Calculated properties

## Hf2Be2C3 (hafnium beryllium carbide) (space group R-3m, no. 166)
r2SCAN meta-GGA results
ΔEf: -0.70 eV per atom

## In3AlN4 (space group I-42m)
r²SCAN+rVV10 results
average volume per atom: 14.0 Å³ per atom

## ScMg3B8 (scandium magnesium boride) (space group P6/mmm, no. 191)
r2SCAN meta-GGA results
ΔEf: -0.38 eV per atom

## YBiO4 (yttrium bismuth oxide) (space group C2/c, no. 15)
r²SCAN+rVV10 results
ΔEf: -2.24 eV per atom

## wurtzite CdO (space group P63mc)
r2SCAN meta-GGA results
magnetization M: 0.00 μB per atom

## Sr4As2O (space group I4/mmm, no. 139)
r²SCAN+rVV10 results
incompressibility: 53 GPa

## ZnCoRhO4 (zinc cobalt rhodium oxide) (space group Imma, no. 74)
r2SCAN meta-GGA results
shear modulus: 77 GPa
modulus of elasticity in tension: 205 GPa

## NbTiBiSrO6 (space group F-43m, no. 216)
r2SCAN meta-GGA results
reflectivity difference ΔR between polarisations at λ = 633 nm: 0 points
mean interband contribution to Im ε between 800 and 2500 nm: 13.9
average C_abs/V of a small sphere in water (λ = 700–1350 nm): 8.9 μm² per μm³
average C_abs/V of a small sphere in water (λ = 400–700 nm): 41.9 μm² per μm³

## Ti5V2O13 (titanium vanadium oxide) (space group P-1, no. 2), temperature: 300
Boltzmann equation in r²SCAN+U results
remark: without scattering by spins
r2SCAN+U direction-averaged lattice thermal conductivity κL at room temperature: 3.82 W/(m K)
lattice thermal conductivity along the least conductive direction at room temperature (BTE, r2SCAN+U): 3.43 W/(m K)
lattice thermal conductivity anisotropy κ_max/κ_min at room temperature (r2SCAN+U, BTE): 1.29

## Ca2SbI (space group R3m, no. 160)
rev-vdW-DF2 results
magnetization M: 0.00 μB per atom

## CaCu2O2 (calcium copper oxide) (space group Pnma, no. 62)
r²SCAN+U results
shear modulus: 25 GPa
modulus of elasticity in tension: 69 GPa

## Ag2Mg5Cd3I18 (space group C2)
r²SCAN+rVV10 results
ΔEf: -0.91 eV per atom

## CuLiAsP3 (space group P21, no. 4)
HSE06 hybrid DFT results
theoretical bandgap: 1.52 eV

## ZrTeS (space group P21/m, no. 11), temperature: 600, bands: hse06
Boltzmann transport with scattering in proportion to the density of states (r²SCAN's bands fitted to HSE06's, with spin-orbit coupling) results
undoped Seebeck coefficient at 600 K (scattering rate proportional to the DOS): 134 μV K⁻¹

## (110)-oriented intermetallic ScZr4Os5 surface (space group C2/m, no. 12)
r2SCAN meta-GGA results
surface energy per unit area: 2.71 J/m^2

## BiDyPrO4Cl (space group P4mm, no. 99), carriers: electrons, per-atom: 0.05
r2SCAN meta-GGA results
r2SCAN superconducting transition temperature at a doping of 0.05 electrons per atom: 2.5 K
r2SCAN superconducting transition temperature from anisotropic theory with 0.05 added electrons per atom: 2.5 K
r2SCAN λep at 0.05 e⁻/atom doping: 0.54
r2SCAN logarithmically averaged phonon energy ħω_log with 0.05 added electrons per atom: 16.7 meV